DFT results

Calculations on monoclinic AlAu [P2<sub>1</sub>/m, #11] (r2SCAN structure, axes b < a < c) with PBEsol + Boltzmann transport with a constant mean free path (remark: the same calculation in r2SCAN missed its lab check; a component's sign depends on the scattering that is assumed; so anisotropic that a polycrystal's value can lie far from the mean) yield an ordinary Hall coefficient R<sub>0</sub> in the weak-field limit at 295 K, averaged over directions (negative for electron-like carriers) of 0.539 ×10⁻¹⁰ m³/C.
Calculations on tetragonal lanthanum dicarbide [I4/mmm, #139] (r2SCAN structure) with HSE06 + Boltzmann transport with a constant relaxation time (remark: the same calculation in r2SCAN missed its lab check on Hall coefficients for a constant mean free path) yield a low-field Hall coefficient R<sub>0</sub> for H ∥ a at T = 295 K of -3.10 ×10⁻¹⁰ m³/C, an ordinary Hall coefficient R<sub>0</sub> in the low-field limit (T = 295 K, H ∥ c, negative for electrons) of -2.32 ×10⁻¹⁰ m³/C and an ordinary Hall coefficient R<sub>0</sub> in the weak-field limit at 295 K, averaged over directions (negative for electron-like carriers) of -2.84 ×10⁻¹⁰ m³/C.
With r2SCAN with spin–orbit coupling + Boltzmann transport with a constant relaxation time, we obtain for orthorhombic GaPd<sub>2</sub>La [Pnma, #62] (r2SCAN structure, axes c < b < a) (remark: the same calculation in r2SCAN missed its lab check on Hall coefficients for a constant mean free path; a component's sign depends on the scattering that is assumed) a low-field Hall coefficient R<sub>0</sub> for H ∥ a at T = 295 K of 7.25 ×10⁻¹⁰ m³/C, an ordinary R<sub>H</sub> (B ∥ b, B → 0, 295 K) of 1.48 ×10⁻¹⁰ m³/C, an ordinary Hall coefficient R<sub>0</sub> in the low-field limit (T = 295 K, H ∥ c, negative for electrons) of 5.15 ×10⁻¹⁰ m³/C and an ordinary Hall coefficient R<sub>0</sub> in the weak-field limit at 295 K, averaged over directions (negative for electron-like carriers) of 4.63 ×10⁻¹⁰ m³/C.
With r2SCAN + Boltzmann transport with electron-phonon scattering, we obtain for L12 scandium trialuminide [Pm-3m, #221] (remark: this method missed its lab check on Hall coefficients for a constant mean free path) a 295 K ordinary Hall coeff. (low field, − for electrons, + for holes) of -2.01 ×10⁻¹⁰ m³/C and a Hall mobility limited by electron-phonon scattering at T = 295 K of 33 cm²/Vs.